Calculated properties

reaction HfCpCl3* + H* → HfCpCl2* + HCl* on Hf/N-terminated HfN(100) by optB88-vdW//rev-vdW-DF2 (remark: the same calculation in rev-vdW-DF2 missed its lab check; freeing the products takes more than this barrier; only an estimate, as no saddle converged; a reactant or product has no intact minimum) => E$_{TS}$ − E$_{IS}$, with the reactants adsorbed separately as the initial state 2.80 eV
wurtzite GaN (P63mc), Be on Ga's site next to Mg on Ga's site, charge -1, spin 1/2, about C1 symmetry, nucleus: Ga with 4 N at 1.94 to 1.96 Å, 3.43 Å from the atom with the most spin by HSE06 hybrid DFT (remark: the isotropic part lacks core polarization) => ⁶⁹Ga principal hyperfine coupling constant (smallest in magnitude) -18.9 MHz, intermediate-magnitude principal value of the ⁶⁹Ga hyperfine tensor -20.3 MHz, ⁶⁹Ga A-tensor eigenvalue of largest magnitude -20.9 MHz
gas-phase silylation reaction Mo(N(CH$_{3}$)$_{2}$)4 + SiH$_{2}$Cl$_{2}$ → Mo(N(CH$_{3}$)$_{2}$)3(SiHCl$_{2}$) + HN(CH$_{3}$)$_{2}$ by ωB97M-V//ωB97X-D3(BJ) (remark: not checked against measurements; part of the path wasn't followed, so the barrier may be higher) => enthalpy of the singlet transition state for step 1 of 2 relative to the separated reactants at 298 K 81.3 kJ/mol
clean amorphous Al$_{2}$O$_{3}$ surface, surface Al atom (bonded to 3 O, and to O of the adsorbate; 0.1 Å below the adsorbate-free surface's top heavy atom) beside intact adsorbed acetylacetone (enol), coverage 0.90 per nm² by r²SCAN on r²SCAN+rVV10 geometries (remark: one small patch, and a learned potential made the glass; at best metastable, as a reacted form is lower) => Al Bader charge (ground state) 2.48 e, Q$_{Bader}$ of Al (final state, incl. core-hole charge) 2.98 e